Calculated properties

* La2WO6 in Ccce: r2SCAN meta-GGA density 6.84 g/cm³, energy above competing phases 17 meV/atom, cohesive energy 6.91 eV/atom
* Mn11Co3Au6 in P4mm: r2SCAN meta-GGA theoretical band gap 0.00 eV
* Mg4Ti3O10 in P1: HSE06 hybrid DFT net magnetic moment 0.00 μB per atom
* ScPt7 in Fm-3m: r2SCAN meta-GGA volume 15.6 Å³ per atom